DFT results

Task: estimate the ωB97M-V//ωB97X-D3(BJ) result for the gas-phase dissociative electron attachment e⁻ + SnH3(OSiMe3) → SnH3⁻ + OSiMe3 (remark: not checked against measurements).
Answer: thermochemical threshold E_th(0 K) 2.17 eV

Task: estimate the r2SCAN-D4//ωB97X-D3(BJ) result for the gas-phase dissociative ionization e⁻ + AlMe(NEtMe) → Al(NEtMe) + CH3⁺ + 2 e⁻ (remark: not checked against measurements).
Answer: thermochemical threshold E_th(0 K) 11.91 eV

Q: What does r2SCAN-D4//ωB97X-D3(BJ) give for the gas-phase dissociative electron attachment e⁻ + Nb(NtBu)(OH)3 → Nb(NtBu)(OH)2 + OH⁻ (remark: not checked against measurements)?
A: The thermochemical threshold E_th(0 K) is 3.41 eV.

Task: estimate the PBE0-D3(BJ)//ωB97X-D3(BJ) result for the gas-phase dissociative ionization e⁻ + SnOBr → SnO + Br⁺ + 2 e⁻ (remark: not checked against measurements).
Answer: thermochemical threshold E_th(0 K) 13.35 eV

Task: estimate the ωB97M-V//ωB97X-D3(BJ) result for the gas-phase dissociative ionization e⁻ + AlHMeCl → AlMeCl + H⁺ + 2 e⁻ (remark: not checked against measurements).
Answer: thermochemical threshold E_th(0 K) 17.08 eV

Q: What does CCSD(T)//ωB97X-D3(BJ) give for the gas-phase dissociative ionization e⁻ + Cu(OiPr) → Cu + OiPr⁺ (rearranged) + 2 e⁻ (remark: not checked against measurements)?
A: The thermochemical threshold E_th(0 K) is 8.56 eV.

Q: What does B2GP-PLYP-D3(BJ)//ωB97X-D3(BJ) give for the gas-phase dissociative ionization e⁻ + PtI2 → PtI⁺ + I + 2 e⁻ (remark: not checked against measurements; includes a large, rough spin-orbit shift)?
A: The thermochemical threshold E_th(0 K) is 11.41 eV.

Task: estimate the r2SCAN-D4//ωB97X-D3(BJ) result for electron-induced heterolytic cleavage of gas-phase NbS into the Nb cation and the S anion (remark: not checked against measurements; an atom's spin-orbit lowering may be too small).
Answer: thermochemical threshold E_th(0 K) 10.33 eV

Q: What does ωB97M-V//ωB97X-D3(BJ) give for the gas-phase dissociative ionization e⁻ + Zn(OiPr) → Zn⁺ + OiPr + 2 e⁻ (remark: not checked against measurements)?
A: The thermochemical threshold E_th(0 K) is 10.63 eV.

Task: estimate the ωB97M-V//ωB97X-D3(BJ) result for the gas-phase dissociative ionization e⁻ + LiF → Li⁺ + F + 2 e⁻ (remark: not checked against measurements).
Answer: thermochemical threshold E_th(0 K) 11.24 eV

Q: What does r2SCAN-D4//ωB97X-D3(BJ) give for the gas-phase dissociative ionization e⁻ + BH(OiPr) → BH⁺ + OiPr + 2 e⁻ (remark: not checked against measurements)?
A: The thermochemical threshold E_th(0 K) is 14.84 eV.

Task: estimate the CCSD(T)//ωB97X-D3(BJ) result for the gas-phase dissociative ionization e⁻ + InMe2Cl → InMeCl + CH3⁺ + 2 e⁻ (remark: not checked against measurements).
Answer: thermochemical threshold E_th(0 K) 12.48 eV

Q: What does B2GP-PLYP-D3(BJ)//ωB97X-D3(BJ) give for the gas-phase dissociative electron attachment e⁻ + MoCl2(CO)3 → MoCl2(CO)2⁻ + CO (remark: not checked against measurements; a ground state's spin is unsure)?
A: The thermochemical threshold E_th(0 K) is -1.94 eV.

Q: What does B2GP-PLYP-D3(BJ)//ωB97X-D3(BJ) give for the gas-phase dissociative ionization e⁻ + Mo(CO)(PMe3) → Mo(PMe3) + CO⁺ + 2 e⁻ (remark: not checked against measurements; spin-contaminated; a ground state's spin is unsure)?
A: The thermochemical threshold E_th(0 K) is 15.97 eV.

Q: What does ωB97M-V//ωB97X-D3(BJ) give for Br-atom loss on electron ionization of gaseous GeBr2I (products: GeBrI⁺ + Br + 2 e⁻) (remark: not checked against measurements)?
A: The thermochemical threshold E_th(0 K) is 10.75 eV.

Task: estimate the CCSD(T)//ωB97X-D3(BJ) result for the gas-phase dissociative ionization e⁻ + AsH2(OiPr) → AsH(OiPr) + H⁺ + 2 e⁻ (remark: not checked against measurements).
Answer: thermochemical threshold E_th(0 K) 16.54 eV